Within PBEsol, ordered IrIn0.5Ga0.5 in P4/mmm is found to have an elastic stiffness coefficient c13 of 182.0 GPa, an elastic stiffness coefficient c33 of 287.5 GPa, an elastic stiffness coefficient c44 of 80.90 GPa, a direction-averaged Drude plasma frequency of 6.166 eV, a ħω_p,ab of 5.788 eV and an ω_p ∥ c of 6.860 eV.

Within HISS, Sc2SnSb in R-3m is found to have an elastic stiffness coefficient c13 of 55.80 GPa, an elastic stiffness coefficient c33 of 114.9 GPa, an elastic stiffness coefficient c44 of 50.01 GPa, a ν (Hill average) of 0.348, a v_L (polycrystal) of 4.278 km s⁻¹ and a transverse acoustic velocity v_T in polycrystalline form of 2.067 km s⁻¹.

Within PBEsol, Hf2NbSb in P4/mmm is found to have an elastic stiffness coefficient c13 of 82.25 GPa, an elastic stiffness coefficient c33 of 249.4 GPa, an elastic stiffness coefficient c44 of 76.44 GPa, a direction-averaged Drude plasma frequency of 4.257 eV, a ħω_p,ab of 3.851 eV and an ω_p ∥ c of 4.971 eV.

CsLiZrF6 in P312 was studied in PBEsol, where its elastic stiffness coefficient c13 equals 14.29 GPa, its elastic stiffness coefficient c33 equals 34.17 GPa, its elastic stiffness coefficient c44 equals 10.30 GPa, its ν (Hill average) equals 0.312, its v_L (polycrystal) equals 3.265 km s⁻¹ and its transverse acoustic velocity v_T in polycrystalline form equals 1.707 km s⁻¹.

K2PbSnCl6 in R3 was studied in PBEsol, where its elastic stiffness coefficient c13 equals 18.02 GPa, its elastic stiffness coefficient c33 equals 21.25 GPa, its elastic stiffness coefficient c44 equals 8.14 GPa, its ν (Hill average) equals 0.382, its v_L (polycrystal) equals 2.966 km s⁻¹ and its transverse acoustic velocity v_T in polycrystalline form equals 1.298 km s⁻¹.

CsKLi2S2 in P4mm was studied in PBEsol, where its elastic stiffness coefficient c13 equals 14.10 GPa, its elastic stiffness coefficient c33 equals 24.24 GPa, its elastic stiffness coefficient c44 equals 9.57 GPa, its ν (Hill average) equals 0.240, its v_L (polycrystal) equals 3.667 km s⁻¹ and its transverse acoustic velocity v_T in polycrystalline form equals 2.145 km s⁻¹.

CuAgZnGeS4 in I-4 was studied in GAM, where its elastic stiffness coefficient c13 equals 42.03 GPa, its elastic stiffness coefficient c33 equals 75.02 GPa, its elastic stiffness coefficient c44 equals 32.49 GPa, its ν (Hill average) equals 0.296, its v_L (polycrystal) equals 4.542 km s⁻¹ and its transverse acoustic velocity v_T in polycrystalline form equals 2.443 km s⁻¹.

Within PBEsol, Sr2HgO3 in R-3m is found to have an elastic stiffness coefficient c13 of 54.36 GPa, an elastic stiffness coefficient c33 of 185.8 GPa, an elastic stiffness coefficient c44 of 5.74 GPa and a ν (Hill average) of 0.390.

Within PBEsol, CaMg2P2 in P-3m1 is found to have an elastic stiffness coefficient c13 of 30.16 GPa, an elastic stiffness coefficient c33 of 98.76 GPa, an elastic stiffness coefficient c44 of 48.66 GPa, a ν (Hill average) of 0.206, a v_L (polycrystal) of 7.067 km s⁻¹ and a transverse acoustic velocity v_T in polycrystalline form of 4.301 km s⁻¹.

Within PBEsol, Sr3SSe2 in P-3m1 is found to have an elastic stiffness coefficient c13 of 32.65 GPa, an elastic stiffness coefficient c33 of 78.39 GPa, an elastic stiffness coefficient c44 of 39.58 GPa, a ν (Hill average) of 0.235, a v_L (polycrystal) of 4.512 km s⁻¹ and a transverse acoustic velocity v_T in polycrystalline form of 2.656 km s⁻¹.

Cd4HgS4Se in R3m was studied in PBEsol, where its elastic stiffness coefficient c13 equals 42.14 GPa, its elastic stiffness coefficient c33 equals 92.54 GPa, its elastic stiffness coefficient c44 equals 14.29 GPa, its ν (Hill average) equals 0.370, its v_L (polycrystal) equals 3.817 km s⁻¹ and its transverse acoustic velocity v_T in polycrystalline form equals 1.733 km s⁻¹.

In2Al3PAs4 in I-4m2 was studied in PBEsol, where its elastic stiffness coefficient c13 equals 52.53 GPa, its elastic stiffness coefficient c33 equals 95.32 GPa, its elastic stiffness coefficient c44 equals 44.32 GPa, its ν (Hill average) equals 0.284, its Vickers hardness predicted by an empirical model equals 5.179 GPa and its v_L (polycrystal) equals 5.090 km s⁻¹.

Within PBEsol, ordered Cs0.5Rb0.5H in R3m is found to have an elastic stiffness coefficient c13 of 4.31 GPa, an elastic stiffness coefficient c33 of 29.12 GPa, an elastic stiffness coefficient c44 of 7.05 GPa, a ν (Hill average) of 0.233, a v_L (polycrystal) of 2.550 km s⁻¹ and a transverse acoustic velocity v_T in polycrystalline form of 1.505 km s⁻¹.

Within PBEsol+U, HfZrCo2As2 in P-4m2 is found to have an elastic stiffness coefficient c13 of 106.2 GPa, an elastic stiffness coefficient c33 of 311.8 GPa, an elastic stiffness coefficient c44 of 86.44 GPa, a ν (Hill average) of 0.275, a v_L (polycrystal) of 5.593 km s⁻¹ and a transverse acoustic velocity v_T in polycrystalline form of 3.118 km s⁻¹.

CsNaZnS2 in I-4m2 was studied in PBEsol, where its elastic stiffness coefficient c13 equals 15.50 GPa, its elastic stiffness coefficient c33 equals 38.51 GPa, its elastic stiffness coefficient c44 equals 11.82 GPa, its ν (Hill average) equals 0.268, its v_L (polycrystal) equals 3.558 km s⁻¹ and its transverse acoustic velocity v_T in polycrystalline form equals 2.003 km s⁻¹.

Within vdW-DF2, Li3Sr3P2Sb in P-62m is found to have an elastic stiffness coefficient c13 of 19.67 GPa, an elastic stiffness coefficient c33 of 88.41 GPa, an elastic stiffness coefficient c44 of 31.98 GPa, a ν (Hill average) of 0.223, a v_L (polycrystal) of 4.559 km s⁻¹ and a transverse acoustic velocity v_T in polycrystalline form of 2.722 km s⁻¹.

Within PBEsol, ZrHf2Mo in P4/mmm is found to have an elastic stiffness coefficient c13 of 94.72 GPa, an elastic stiffness coefficient c33 of 150.8 GPa, an elastic stiffness coefficient c44 of 30.48 GPa, a direction-averaged Drude plasma frequency of 5.625 eV, a ħω_p,ab of 6.141 eV and an ω_p ∥ c of 4.417 eV.

Within HISS+SOC, Be2HgZnTe4 in P3m1 is found to have an elastic stiffness coefficient c13 of 29.35 GPa, an elastic stiffness coefficient c33 of 126.0 GPa, an elastic stiffness coefficient c44 of 24.31 GPa, a ν (Hill average) of 0.274, a v_L (polycrystal) of 3.845 km s⁻¹ and a transverse acoustic velocity v_T in polycrystalline form of 2.145 km s⁻¹.

Pd2AuIn in P4/mmm was studied in PBEsol, where its elastic stiffness coefficient c13 equals 143.2 GPa, its elastic stiffness coefficient c33 equals 221.8 GPa, its elastic stiffness coefficient c44 equals 85.38 GPa, its ν (Hill average) equals 0.334, its v_L (polycrystal) equals 4.324 km s⁻¹ and its transverse acoustic velocity v_T in polycrystalline form equals 2.157 km s⁻¹.

NaBaP in P-62m was studied in PBEsol, where its elastic stiffness coefficient c13 equals 22.50 GPa, its elastic stiffness coefficient c33 equals 75.44 GPa, its elastic stiffness coefficient c44 equals 28.13 GPa, its ν (Hill average) equals 0.230, its v_L (polycrystal) equals 4.216 km s⁻¹ and its transverse acoustic velocity v_T in polycrystalline form equals 2.496 km s⁻¹.

ScInAl2N4 in R-3m was studied in PBEsol, where its elastic stiffness coefficient c13 equals 93.50 GPa, its elastic stiffness coefficient c33 equals 491.4 GPa, its elastic stiffness coefficient c44 equals 133.0 GPa, its ν (Hill average) equals 0.229, its v_L (polycrystal) equals 8.701 km s⁻¹ and its transverse acoustic velocity v_T in polycrystalline form equals 5.159 km s⁻¹.

Within LDA, NaAgC2 in P4/mmm is found to have an elastic stiffness coefficient c13 of 4.97 GPa, an elastic stiffness coefficient c33 of 478.9 GPa, an elastic stiffness coefficient c44 of 3.84 GPa and a ν (Hill average) of 0.291.

Within rev-vdW-DF2, ZrPdIn2 in P4/mmm is found to have an elastic stiffness coefficient c13 of 96.12 GPa, an elastic stiffness coefficient c33 of 133.9 GPa, an elastic stiffness coefficient c44 of 69.89 GPa, a ν (Hill average) of 0.326, a v_L (polycrystal) of 4.314 km s⁻¹ and a transverse acoustic velocity v_T in polycrystalline form of 2.192 km s⁻¹.

Within rVV10, Hf3TeSe5 in P31m is found to have an elastic stiffness coefficient c13 of 10.65 GPa, an elastic stiffness coefficient c33 of 39.54 GPa, an elastic stiffness coefficient c44 of 10.74 GPa and a ν (Hill average) of 0.231.

NaBaSeF in P4/nmm was studied in PBEsol, where its elastic stiffness coefficient c13 equals 29.36 GPa, its elastic stiffness coefficient c33 equals 53.30 GPa, its elastic stiffness coefficient c44 equals 24.89 GPa, its ν (Hill average) equals 0.275, its v_L (polycrystal) equals 3.873 km s⁻¹ and its transverse acoustic velocity v_T in polycrystalline form equals 2.159 km s⁻¹.

Within PBEsol, RbMg4Sb3 in P4/mmm is found to have an elastic stiffness coefficient c13 of 9.96 GPa, an elastic stiffness coefficient c33 of 33.34 GPa, an elastic stiffness coefficient c44 of 6.41 GPa, a ν (Hill average) of 0.271, a v_L (polycrystal) of 3.256 km s⁻¹ and a transverse acoustic velocity v_T in polycrystalline form of 1.825 km s⁻¹.

PdZnSb2 in P-3m1 was studied in PBEsol, where its elastic stiffness coefficient c13 equals 55.01 GPa, its elastic stiffness coefficient c33 equals 157.6 GPa, its elastic stiffness coefficient c44 equals 30.38 GPa, its direction-averaged Drude plasma frequency equals 5.776 eV, its ħω_p,ab equals 6.054 eV and its ω_p ∥ c equals 5.175 eV.

PtPbF6 in R-3 was studied in r2SCAN, where its elastic stiffness coefficient c13 equals 16.55 GPa, its elastic stiffness coefficient c33 equals 36.77 GPa, its elastic stiffness coefficient c44 equals 18.78 GPa, its ν (Hill average) equals 0.321, its v_L (polycrystal) equals 2.117 km s⁻¹ and its transverse acoustic velocity v_T in polycrystalline form equals 1.086 km s⁻¹.

Within PBEsol, Hf2TiAg in P4/mmm is found to have an elastic stiffness coefficient c13 of 108.1 GPa, an elastic stiffness coefficient c33 of 158.8 GPa, an elastic stiffness coefficient c44 of 76.65 GPa, a direction-averaged Drude plasma frequency of 3.337 eV, a ħω_p,ab of 3.688 eV and an ω_p ∥ c of 2.494 eV.

LuScCu2O2Te2 in P4mm was studied in PBEsol, where its elastic stiffness coefficient c13 equals 55.20 GPa, its elastic stiffness coefficient c33 equals 127.7 GPa, its elastic stiffness coefficient c44 equals 21.02 GPa, its ν (Hill average) equals 0.326, its v_L (polycrystal) equals 4.175 km s⁻¹ and its transverse acoustic velocity v_T in polycrystalline form equals 2.123 km s⁻¹.

Within HSE06, Co2AuCu in P4/mmm is found to have an elastic stiffness coefficient c13 of 84.74 GPa, an elastic stiffness coefficient c33 of 203.6 GPa, an elastic stiffness coefficient c44 of 62.15 GPa, a maximum site-projected spin moment of 2.298 μB, a ν (Hill average) of 0.360 and a v_L (polycrystal) of 4.024 km s⁻¹.

FrScTe2 in P63/mmc was studied in SG4, where its elastic stiffness coefficient c13 equals 20.63 GPa, its elastic stiffness coefficient c33 equals 66.70 GPa, its elastic stiffness coefficient c44 equals 21.26 GPa, its ν (Hill average) equals 0.260, its v_L (polycrystal) equals 2.996 km s⁻¹ and its transverse acoustic velocity v_T in polycrystalline form equals 1.707 km s⁻¹.